First-principles data

Compound	System	Theory	Remark	Result
MeOH adsorbed on Ge(100)-(2×1), with one SH and one H on each dimer, and every SH on the same side of the row	coverage 0.78 per nm², intact	r²SCAN+rVV10	-	surface distortion energy 0.04 eV; adsorbate distortion energy 0.01 eV; E_int between the deformed adsorbate and surface -0.59 eV; nonlocal dispersion contribution to the adsorption energy -0.17 eV; ZPE change on adsorption 0.04 eV; highest adsorbate harmonic frequency 3520 cm⁻¹
CF2 on clean Ru(10-10)	coverage 1.09 × 10¹⁴ cm⁻², molecular state	r²SCAN+rVV10	at best metastable, as a reacted form is lower in r2SCAN+rVV10	surface distortion energy 0.09 eV; adsorbate distortion energy 0.32 eV; E_int between the deformed adsorbate and surface -3.42 eV; nonlocal dispersion contribution to the adsorption energy -0.26 eV; ZPE change on adsorption 0.05 eV; highest adsorbate harmonic frequency 1025 cm⁻¹
SiH2I2 on GaN(0001), top Ga atoms three-quarters NH2-terminated and one-quarter NH3-terminated	coverage 0.95 × 10¹⁴ cm⁻², molecular state	r²SCAN+rVV10	the slab has an unscreened polarization field	surface distortion energy 0.00 eV; adsorbate distortion energy 0.00 eV; E_int between the deformed adsorbate and surface -0.46 eV; nonlocal dispersion contribution to the adsorption energy -0.30 eV; ZPE change on adsorption 0.01 eV; highest adsorbate harmonic frequency 2260 cm⁻¹
hexafluoroacetylacetone (enol) adsorbed on β-Si3N4(0001) with 6.0 OH and 6.0 NH per nm²	coverage 0.67 × 10¹⁴ cm⁻², molecular state	r²SCAN+rVV10	the surface is metastable, as it has a lower form	surface distortion energy 0.08 eV; adsorbate distortion energy 0.09 eV; E_int between the deformed adsorbate and surface -0.94 eV; nonlocal dispersion contribution to the adsorption energy -0.40 eV
Si(OEt)4 adsorbed on W(110), with half a layer of O in threefold hollows (2×1)	coverage 0.88 × 10¹⁴ cm⁻², molecular state	r²SCAN+rVV10	-	surface distortion energy 0.16 eV; adsorbate distortion energy 0.40 eV; E_int between the deformed adsorbate and surface -2.08 eV; nonlocal dispersion contribution to the adsorption energy -1.10 eV
Pt(MeCp)Me3 adsorbed on bare θ-TaN(0001), ending in Ta	coverage 1.12 × 10¹⁴ cm⁻², molecular state	r²SCAN+rVV10	partly dissociated, with a bond stretched by over 18%; the surface is metastable, as it has a lower form; at best metastable, as a reacted form is lower in r2SCAN+rVV10	surface distortion energy 0.54 eV; adsorbate distortion energy 8.97 eV; E_int between the deformed adsorbate and surface -15.91 eV; nonlocal dispersion contribution to the adsorption energy -1.31 eV
Mo(C6H6)2 adsorbed on bare Mo(110)	coverage 0.89 per nm², intact	r²SCAN+rVV10	partly dissociated, with a bond stretched by over 18%	surface distortion energy 0.69 eV; adsorbate distortion energy 10.39 eV; E_int between the deformed adsorbate and surface -15.68 eV
SiH3(NiPr2) adsorbed on Si(110), with one H on each top Si atom	coverage 0.80 per nm², intact	r²SCAN+rVV10	-	surface distortion energy 0.00 eV; adsorbate distortion energy 0.01 eV; E_int between the deformed adsorbate and surface -0.44 eV; nonlocal dispersion contribution to the adsorption energy -0.33 eV
Me3In on the clean (100) face of TaC	coverage 0.78 × 10¹⁴ cm⁻², molecular state	r²SCAN+rVV10	-	surface distortion energy 0.19 eV; adsorbate distortion energy 0.61 eV; E_int between the deformed adsorbate and surface -2.40 eV; nonlocal dispersion contribution to the adsorption energy -0.59 eV
SiMe3(NHSiMe3) adsorbed on hydroxylated monoclinic HfO2(-111), with 2.3 terminal OH, 2.3 bridging OH and 2.3 H2O per nm²	coverage 0.76 × 10¹⁴ cm⁻², molecular state	r²SCAN+rVV10	-	surface distortion energy 0.14 eV; adsorbate distortion energy 0.10 eV; E_int between the deformed adsorbate and surface -1.24 eV; nonlocal dispersion contribution to the adsorption energy -0.61 eV
Hf(OiPr)4 adsorbed on Si0.5Ge0.5(100)-(2×1), with one H on each dimer atom	coverage 0.41 × 10¹⁴ cm⁻², molecular state	r²SCAN+rVV10	one random arrangement of the alloy; at best metastable, as a reacted form is lower in r2SCAN+rVV10	surface distortion energy 0.01 eV; adsorbate distortion energy 0.03 eV; E_int between the deformed adsorbate and surface -0.83 eV; nonlocal dispersion contribution to the adsorption energy -0.64 eV
SiH(NMe2)3 adsorbed on bare bixbyite In2O3(111)	coverage 0.56 × 10¹⁴ cm⁻², molecular state	r²SCAN+rVV10	at best metastable, as a reacted form is lower in r2SCAN+rVV10	surface distortion energy 0.22 eV; adsorbate distortion energy 0.67 eV; E_int between the deformed adsorbate and surface -2.65 eV; nonlocal dispersion contribution to the adsorption energy -0.77 eV
SiMe3(NMe2) adsorbed on AlN(0001), with three F for every four top Al atoms	coverage 1.00 × 10¹⁴ cm⁻², molecular state	r²SCAN+rVV10	the slab has an unscreened polarization field; a bond of the surface opens	surface distortion energy 2.10 eV; adsorbate distortion energy 1.00 eV; E_int between the deformed adsorbate and surface -5.50 eV; nonlocal dispersion contribution to the adsorption energy -0.63 eV
Ti(OiPr)4 adsorbed on bare MgO(100)	coverage 0.57 × 10¹⁴ cm⁻², molecular state	r²SCAN+rVV10	-	surface distortion energy 0.88 eV; adsorbate distortion energy 2.61 eV; E_int between the deformed adsorbate and surface -6.04 eV; nonlocal dispersion contribution to the adsorption energy -1.02 eV
SiH3(NMe2) adsorbed on graphite(0001)	coverage 0.77 × 10¹⁴ cm⁻², molecular state	r²SCAN+rVV10	-	surface distortion energy 0.00 eV; adsorbate distortion energy 0.00 eV; E_int between the deformed adsorbate and surface -0.51 eV; nonlocal dispersion contribution to the adsorption energy -0.35 eV
ZrCp(NMe2)3 adsorbed on α-cristobalite SiO2(101) with 4.9 F per nm²	coverage 0.61 × 10¹⁴ cm⁻², molecular state	r²SCAN+rVV10	at best metastable, as a reacted form is lower in r2SCAN+rVV10	surface distortion energy 0.01 eV; adsorbate distortion energy 0.02 eV; E_int between the deformed adsorbate and surface -0.67 eV; nonlocal dispersion contribution to the adsorption energy -0.49 eV
O3 on the clean TiO2-terminated tetragonal SrTiO3(001) surface	coverage 0.83 × 10¹⁴ cm⁻², molecular state	r²SCAN+rVV10	the gap nearly closes, so it's sensitive to the cell and method; the real surface's reconstruction is left out	surface distortion energy 1.03 eV; adsorbate distortion energy 0.34 eV; E_int between the deformed adsorbate and surface -2.57 eV; nonlocal dispersion contribution to the adsorption energy -0.20 eV; ZPE change on adsorption 0.03 eV; highest adsorbate harmonic frequency 1068 cm⁻¹
CoCp(CO)2 adsorbed on fluorinated rutile TiO2(110), with 5.2 terminal F and 5.2 bridging F per nm²	coverage 0.87 × 10¹⁴ cm⁻², molecular state	r²SCAN+rVV10	the gap nearly closes, so it's sensitive to the cell and method; the surface is metastable, as it has a lower form	surface distortion energy 0.73 eV; adsorbate distortion energy 0.54 eV; E_int between the deformed adsorbate and surface -2.43 eV; nonlocal dispersion contribution to the adsorption energy -0.45 eV
SiMe3(NMe2) adsorbed on a free monolayer of MoSe2	coverage 0.66 per nm², intact	r²SCAN+rVV10	-	surface distortion energy 0.00 eV; adsorbate distortion energy 0.01 eV; E_int between the deformed adsorbate and surface -0.55 eV; nonlocal dispersion contribution to the adsorption energy -0.41 eV